Computed values

Cr₂Pd₈Si (Immm) by DFT (r2SCAN) → nearest neighbours (Pd–Si) 2.31 Å, nearest neighbours (Cr–Pd) 2.69 Å, nearest neighbours (Pd–Pd) 2.70 Å
PmGdV₂O₈ (I4̄m2) by DFT (r2SCAN) → nearest neighbours (V–O) 1.71 Å, nearest neighbours (Gd–O) 2.36 Å, nearest neighbours (Pm–O) 2.38 Å
Mg₃Ni₂In₇ (Cmmm) by DFT (r2SCAN) → nearest neighbours (Ni–In) 2.61 Å, nearest neighbours (Mg–Ni) 2.73 Å, nearest neighbours (Mg–In) 2.97 Å
TlNpCl₅ (C2/c) by r2SCAN+rVV10 → nearest neighbours (Np–Cl) 2.54 Å, nearest neighbours (Tl–Cl) 3.18 Å
CuInTiSe₂S (Cmcm) by DFT (r2SCAN) → nearest neighbours (Cu–S) 2.26 Å, nearest neighbours (Cu–Se) 2.37 Å, nearest neighbours (Ti–S) 2.54 Å, nearest neighbours (In–S) 3.05 Å
YRu₄P₃ (P4/mmm) by DFT (r2SCAN) → nearest neighbours (Ru–P) 2.29 Å, nearest neighbours (Y–Ru) 3.09 Å
Mg₄Zr₅ (I4/mmm) by DFT (r2SCAN) → nearest neighbours (Zr–Zr) 3.09 Å, nearest neighbours (Mg–Mg) 3.12 Å
C₆H₆AgLiN₄ (P2₁/c) by r2SCAN+rVV10 → nearest neighbours (C–H) 1.09 Å, nearest neighbours (C–N) 1.15 Å, nearest neighbours (Li–N) 2.00 Å, nearest neighbours (Ag–C) 2.04 Å
SrMgAg₄Ga₂ (R3̄m) by DFT (r2SCAN) → nearest neighbours (Mg–Ag) 2.63 Å, nearest neighbours (Ag–Ga) 2.66 Å, nearest neighbours (Sr–Ag) 3.29 Å
AcCoF₆ (C2/m) by r2SCAN+U → nearest neighbours (Co–F) 1.85 Å, nearest neighbours (Ac–F) 2.62 Å
Pd₇In₃ (C2/m) by DFT (r2SCAN) → nearest neighbours (Pd–In) 2.69 Å
C₁₅H₁₄O₄ (P1̄) by r2SCAN+rVV10 → nearest neighbours (H–O) 0.98 Å, nearest neighbours (C–H) 1.08 Å, nearest neighbours (C–O) 1.23 Å, nearest neighbours (C–C) 1.38 Å
Rb2YbMgAs2 (P-4m2) by r2SCAN+rVV10 → nearest neighbours (Mg–As) 2.83 Å, nearest neighbours (Yb–As) 2.83 Å, nearest neighbours (Rb–As) 3.61 Å
Pd₅Zn₂Sb (Fmm2) by DFT (r2SCAN) → nearest neighbours (Pd–Zn) 2.67 Å, nearest neighbours (Pd–Pd) 2.73 Å, nearest neighbours (Pd–Sb) 2.74 Å
Co2Ni4Pd3 (C2/m) by DFT (r2SCAN) → nearest neighbours (Ni–Ni) 2.45 Å, nearest neighbours (Co–Ni) 2.47 Å, nearest neighbours (Co–Pd) 2.51 Å, nearest neighbours (Pd–Pd) 2.59 Å
Ba₃Pt₂Ag₃ (Cmcm) by DFT (r2SCAN) → nearest neighbours (Ag–Ag) 2.72 Å, nearest neighbours (Pt–Ag) 2.73 Å, nearest neighbours (Ba–Ag) 3.34 Å, nearest neighbours (Ba–Pt) 3.34 Å
LaY₂Mg₃RhIr₂ (Amm2) by DFT (r2SCAN) → nearest neighbours (Mg–Rh) 2.66 Å, nearest neighbours (Mg–Ir) 2.76 Å, nearest neighbours (Y–Ir) 2.98 Å, nearest neighbours (La–Ir) 3.02 Å
LiMnIn2Cl5 (Cmc21) by r2SCAN+U+rVV10 → nearest neighbours (Li–Cl) 2.31 Å, nearest neighbours (Mn–Cl) 2.52 Å, nearest neighbours (In–Cl) 2.98 Å
CaBe(PO₄)F (P2₁/c) by DFT (r2SCAN) → nearest neighbours (P–O) 1.52 Å, nearest neighbours (Be–F) 1.56 Å, nearest neighbours (Ca–O) 2.34 Å
Zn2SiO4 (Pnma) by DFT (r2SCAN) → nearest neighbours (Si–O) 1.62 Å, nearest neighbours (Zn–O) 2.04 Å
Y₂Ni₄Ga₃Sn (P4̄m2) by DFT (r2SCAN) → nearest neighbours (Ni–Ga) 2.33 Å, nearest neighbours (Ni–Sn) 2.50 Å, nearest neighbours (Y–Ni) 3.13 Å
CaErO(BO₃) (Pnma) by DFT (r2SCAN) → nearest neighbours (B–O) 1.38 Å, nearest neighbours (Er–O) 2.17 Å, nearest neighbours (Ca–O) 2.23 Å
C₃H₃F₃NNaO₃S (Pnma) by r2SCAN+rVV10 → nearest neighbours (C–H) 1.09 Å, nearest neighbours (C–N) 1.15 Å, nearest neighbours (C–F) 1.34 Å, nearest neighbours (O–S) 1.45 Å, nearest neighbours (Na–O) 2.32 Å
Fe₅Al₃ (Cmmm) by DFT (r2SCAN) → nearest neighbours (Fe–Al) 2.51 Å, nearest neighbours (Fe–Fe) 2.55 Å
Li₂PbSnCl₈ (P1̄) by r2SCAN+rVV10 → nearest neighbours (Li–Cl) 2.34 Å, nearest neighbours (Sn–Cl) 2.41 Å, nearest neighbours (Pb–Cl) 2.83 Å
MnTi2Se2S2 (C2/m) by DFT (r2SCAN) → nearest neighbours (Ti–S) 2.41 Å, nearest neighbours (Mn–S) 2.51 Å, nearest neighbours (Ti–Se) 2.65 Å
Nb12Ga3Sn (Pmmm) by DFT (r2SCAN) → nearest neighbours (Nb–Nb) 2.49 Å, nearest neighbours (Nb–Ga) 2.84 Å, nearest neighbours (Nb–Sn) 2.93 Å
Hf₃CoPd₂Zn₃ (P6̄2m) by DFT (r2SCAN) → nearest neighbours (Hf–Co) 2.52 Å, nearest neighbours (Hf–Pd) 2.71 Å, nearest neighbours (Co–Zn) 2.76 Å
Cs₂MgU₂S₆ (C2/m) by r2SCAN+rVV10 → nearest neighbours (Mg–S) 2.66 Å, nearest neighbours (U–S) 2.70 Å, nearest neighbours (Cs–S) 3.47 Å
La₅Ag₂Sn (I4/mcm) by DFT (r2SCAN) → nearest neighbours (Ag–Ag) 3.11 Å, nearest neighbours (La–Ag) 3.22 Å, nearest neighbours (La–Sn) 3.43 Å
Ca₂PtCu (P2₁/m) by DFT (r2SCAN) → nearest neighbours (Pt–Cu) 2.54 Å, nearest neighbours (Ca–Cu) 2.97 Å
C3H4KN3OS3 (P-1) by r2SCAN+rVV10 → nearest neighbours (O–H) 0.97 Å, nearest neighbours (N–H) 1.03 Å, nearest neighbours (C–N) 1.34 Å, nearest neighbours (C–S) 1.66 Å, nearest neighbours (K–O) 2.67 Å